Q: What does r²SCAN50 give for TiI2O7 in Cmc21?
A: The calculated widest band gap in the vicinity of the Fermi level is 6.992 eV and the calculated occupied-unoccupied gap is 6.992 eV.

Task: estimate the PET-OMat-S (machine-learned potential) result for ZnCrTi2(110) surface in No. 123 (4.3 Å thick film).
Answer: E_surf 1.89 J/m^2

Q: What does HSE give for Au4RhY5(110) surface in No. 123 (7.5 Å thick film)?
A: The N(E) within ~0.2 eV of E_F is 0.603 states/eV per atom.

Task: estimate the GGA-PBEsol result for the point defect H_i× in TiGeO4 in No. 65 (24-atom supercell) (remark: doubtful).
Answer: cell spin magnetic moment 0.114 μ_B and maximum spin magnetic moment on a single atom 0.027 μ_B

Q: What does PET-OMAD-S (machine-learned potential) give for the (110) surface of Nb4RhPt3 in P4/mmm (3.9 Å film)?
A: The E_surf is 2.49 J/m^2.

Q: What does SCAN give for Bi substituting for Fe (13-fold site) in Fe5Al8 in I-43m (1 in 10)?
A: The N(E) within ~0.4 eV of E_F is 0.433 states/eV per atom, the spin polarization ratio near the Fermi energy is -21.02 %, the cell spin magnetic moment is 16.4 μ_B and the maximum spin magnetic moment on a single atom is 2.366 μ_B.

Task: estimate the HSE result for the (010) surface of Ca2SnSe4 in Pbam (11.7 Å film).
Answer: average distance from each atom to its closest neighbor 2.736 Å, slab thickness d between the centres of the outermost atoms 10.89 Å and smallest interatomic separation 2.609 Å

Q: What does r²SCAN-L give for Al6CuPt3 in No. 156?
A: The N(E) within ~0.4 eV of E_F is 0.184 states/eV per atom.

Task: estimate the GGA-PBEsol result for Th2N2S(11-20) surface in No. 164 (4.0 Å thick film).
Answer: conduction band minimum below the vacuum level 2.41 eV

Task: estimate the SevenNet-l3i5 (machine-learned potential) result for Au2Ni3CoMn2N in No. 42 (remark: doubtful: it relaxed to a cell whose proportions differ from the given one's by over 8%).
Answer: aggregate shear-wave velocity V_S 1.506 km/s and Debye temperature (elastic) 218.7 K

Q: What does SG4 give for As substituting for N in Ti2ZnN in P63/mmc (1 in 8) (remark: doubtful: it includes the strain energy of another functional's geometry)?
A: The energy of substitution is 5.28 eV.

Task: estimate the GGA-PBEsol result for the (11-20) surface of CdHg3S2Te2 in R3m (10.9 Å film).
Answer: ionisation energy 5.22 eV

Task: estimate the LDA result for the point defect V_Ge× in AlLaGeO5 in No. 15 (supercell size: 48 atoms, reference: pure elements) (remark: doubtful: it includes the strain energy of another functional's geometry).
Answer: formation enthalpy 7.37 eV

Q: What does GGA-PBEsol give for the point defect Au_Zn (site 1 of 2) in zinc silicate-I (1 out of 12)?
A: The cell spin magnetic moment is 1 μ_B and the maximum spin magnetic moment on a single atom is 0.318 μ_B.

Q: What does GGA-PBEsol give for the point defect Mg_Rh× (14-fold site) in Rh3MgB in No. 38 (30-atom supercell)?
A: The N(E) within ~0.4 eV of E_F is 0.602 states/eV per atom.

Q: What does HSE give for MnCaAsH(100) surface in No. 129 (5.7 Å thick film)?
A: The N(E) within ~0.2 eV of E_F is 0.134 states/eV per atom, the spin polarization ratio near the Fermi energy is 48.89 % and the maximum spin magnetic moment on a single atom is 3.764 μ_B.

Q: What does r²SCAN+D3(BJ)-ATM give for I substituting for Se (site 5 of 5) in Zr2Sn3S5Se5 in P3m1 (1 in 15) (remark: doubtful)?
A: The cell spin magnetic moment is 0.464 μ_B and the maximum spin magnetic moment on a single atom is 0.084 μ_B.

Task: estimate the r²SCAN result for the point defect Sn_Si in hexagonal pentatitanium trisilicide (1 out of 12).
Answer: unit-cell parameter a 7.490 Å, unit-cell parameter c 5.146 Å, ⟨d⟩ from the doped site to its 11 NNs 2.809 Å and volumetric strain based on volume per atom 2.004 %

Task: estimate the HSE result for the point defect H_i× in Engel's salt (KMgH9C2O10) (supercell size: 46 atoms, reference: pure elements) (remark: doubtful: it includes the strain energy of another functional's geometry).
Answer: formation enthalpy 2.69 eV

Task: estimate the GGA-PBEsol result for BeCu2GeS4 in C2 (remark: doubtful: it relaxed to a cell whose proportions differ from the given one's by over 8%).
Answer: volume 17.0 Å^3/atom

Q: What does r²SCAN give for AlFe2(100) surface in No. 139 (5.7 Å thick film)?
A: The N(E) within ~0.2 eV of E_F is 0.456 states/eV per atom, the spin polarization ratio near the Fermi energy is -20.59 % and the maximum spin magnetic moment on a single atom is 2.952 μ_B.

Task: estimate the r²SCAN+SOC result for the point defect Au_Ag (next to 8 Ag and 4 Sn) in Sn2Ag5 in No. 2 (1 out of 20).
Answer: N(E) within ~0.4 eV of E_F 0.296 states/eV per atom

Q: What does r²SCAN give for Nb5Se4(101) surface in No. 87 (12.9 Å thick film)?
A: The average distance from each atom to its closest neighbor is 2.620 Å, the slab thickness d between the centres of the outermost atoms is 11.78 Å and the smallest interatomic separation is 2.499 Å.

Q: What does r²SCAN+SOC give for Zn3CdS2Te2(11-20) surface in No. 156 (6.2 Å thick film)?
A: The conduction band minimum below the vacuum level is 3.54 eV.